crystal; symmetry; system; method; result
Sn2Te5; C2/m; -; r²SCAN+rVV10; "layer thickness between outermost atomic planes 3.07 angstrom; layer-to-layer distance in the crystal 5.91 angstrom; min. interlayer contact length 3.40 angstrom"
Hf3SbS8; R-3m; -; r²SCAN+rVV10; "layer thickness between outermost atomic planes 2.87 angstrom; single-layer strain on separation from the parent crystal 0.0 %; layer-to-layer distance in the crystal 5.96 angstrom; min. interlayer contact length 3.72 angstrom"
VS3; P2_1/m; -; r²SCAN+rVV10; "layer thickness between outermost atomic planes 5.64 angstrom; layer-to-layer distance in the crystal 8.77 angstrom; min. interlayer contact length 3.68 angstrom"
NbS2; R-3m; -; r²SCAN+rVV10; "layer thickness between outermost atomic planes 3.05 angstrom; single-layer strain on separation from the parent crystal 0.2 %; layer-to-layer distance in the crystal 6.49 angstrom; min. interlayer contact length 3.43 angstrom"
NaY(IO3)4; Cc; -; r²SCAN+rVV10; "layer thickness between outermost atomic planes 15.64 angstrom; layer-to-layer distance in the crystal 15.50 angstrom; min. interlayer contact length 2.51 angstrom"
TmAgP2Se6; P-31c; -; r²SCAN+rVV10; "layer thickness between outermost atomic planes 3.56 angstrom; single-layer strain on separation from the parent crystal 0.0 %; layer-to-layer distance in the crystal 6.74 angstrom; min. interlayer contact length 3.85 angstrom"
InVSbF6; P3; -; r²SCAN+U+rVV10; "layer thickness between outermost atomic planes 3.52 angstrom; single-layer strain on separation from the parent crystal -1.2 %; layer-to-layer distance in the crystal 4.90 angstrom; min. interlayer contact length 2.88 angstrom"
YHCl2; P63/mmc; -; r²SCAN+rVV10; "layer thickness between outermost atomic planes 3.51 angstrom; single-layer strain on separation from the parent crystal 0.0 %; layer-to-layer distance in the crystal 6.48 angstrom; min. interlayer contact length 3.67 angstrom"
C30H34Co2N4O8; P-1; -; r²SCAN+rVV10; "layer thickness between outermost atomic planes 8.59 angstrom; layer-to-layer distance in the crystal 6.17 angstrom; min. interlayer contact length 2.17 angstrom"
Nb2PtSe4S2; C2/m; -; r²SCAN+rVV10; "layer thickness between outermost atomic planes 3.90 angstrom; layer-to-layer distance in the crystal 6.19 angstrom; min. interlayer contact length 3.48 angstrom"
Tl6TeS2; P31m; -; r²SCAN+rVV10; "layer thickness between outermost atomic planes 3.42 angstrom; single-layer strain on separation from the parent crystal -1.4 %; layer-to-layer distance in the crystal 6.15 angstrom; min. interlayer contact length 3.50 angstrom"
MgCoCl4; P2/m; -; r²SCAN+U+rVV10; "layer thickness between outermost atomic planes 2.73 angstrom; single-layer strain on separation from the parent crystal 0.0 %; layer-to-layer distance in the crystal 5.78 angstrom; min. interlayer contact length 3.70 angstrom"
FeTaSe4; P2/m; -; r²SCAN+rVV10; "layer thickness between outermost atomic planes 3.13 angstrom; layer-to-layer distance in the crystal 6.03 angstrom; min. interlayer contact length 3.57 angstrom"
WSe2; R3m; -; r²SCAN+rVV10; "layer thickness between outermost atomic planes 3.33 angstrom; single-layer strain on separation from the parent crystal 0.0 %; layer-to-layer distance in the crystal 6.58 angstrom; min. interlayer contact length 3.77 angstrom"
C10H18CaCl2N2O4; P21/c; -; r²SCAN+rVV10; "layer thickness between outermost atomic planes 10.27 angstrom; layer-to-layer distance in the crystal 10.09 angstrom; min. interlayer contact length 2.48 angstrom"
Bi2O2IBr; P4mm; -; r²SCAN+rVV10; "layer thickness between outermost atomic planes 5.92 angstrom; single-layer strain on separation from the parent crystal -0.3 %; layer-to-layer distance in the crystal 8.73 angstrom; min. interlayer contact length 4.01 angstrom"
Ca5O4(OH)2; P-3m1; -; r²SCAN+rVV10; "layer thickness between outermost atomic planes 15.28 angstrom; single-layer strain on separation from the parent crystal 0.2 %; layer-to-layer distance in the crystal 16.14 angstrom; min. interlayer contact length 2.14 angstrom"
ZnB2C8N8; P-3m1; -; r²SCAN+rVV10; "layer thickness between outermost atomic planes 9.87 angstrom; single-layer strain on separation from the parent crystal -0.3 %; layer-to-layer distance in the crystal 5.88 angstrom; min. interlayer contact length 3.00 angstrom"
Zn2P2S6; C2/m; -; r²SCAN+rVV10; "layer thickness between outermost atomic planes 3.20 angstrom; single-layer strain on separation from the parent crystal 0.0 %; layer-to-layer distance in the crystal 6.46 angstrom; min. interlayer contact length 3.78 angstrom"
InSe; C2/m; -; r²SCAN+rVV10; "layer thickness between outermost atomic planes 3.38 angstrom; layer-to-layer distance in the crystal 5.19 angstrom; min. interlayer contact length 3.44 angstrom"
Ca2Bi10O17; P1; -; r²SCAN+rVV10; "layer thickness between outermost atomic planes 7.07 angstrom; layer-to-layer distance in the crystal 9.47 angstrom; min. interlayer contact length 3.09 angstrom"
AlSiAsSe; P3m1; -; r²SCAN+rVV10; "layer thickness between outermost atomic planes 4.64 angstrom; single-layer strain on separation from the parent crystal -0.2 %; layer-to-layer distance in the crystal 8.02 angstrom; min. interlayer contact length 4.01 angstrom"
Al(SH)S; Cmc2_1; -; r²SCAN+rVV10; "layer thickness between outermost atomic planes 6.02 angstrom; layer-to-layer distance in the crystal 8.27 angstrom; min. interlayer contact length 2.82 angstrom"
As2O3; P21; layer: kind 1 of 2; r²SCAN+rVV10; "layer thickness between outermost atomic planes 2.15 angstrom; layer-to-layer distance in the crystal 4.35 angstrom; min. interlayer contact length 2.77 angstrom"